Computed values

DFT (PBEsol) run on CaYSe₂ [R3̄m] finished: average volume per atom = 23.9 Å³ per atom
DFT (PBEsol) run on Mg₄TaNbO₉ [P3c1] finished: enthalpy of formation = -2.89 eV/atom
HSE06 hybrid DFT run on Sr2Bi2O2Se3 [C2/m], at 4 GPa finished: theoretical bandgap = 1.54 eV
PET-OMAD-S (machine-learned potential) run on HfTiNbSn [P4mm] finished: bulk elastic modulus = 117 GPa